Calculated properties

Q: What does B3LYP give for ferroelectric LiNbO3 [R3c]?
A: The bulk modulus B is 110 GPa.
Measurements on it find a bulk modulus of 117.38 GPa (trigonal, single crystal, 298 K, Hill average of single-crystal constants, adiabatic, ultrasonic pulse).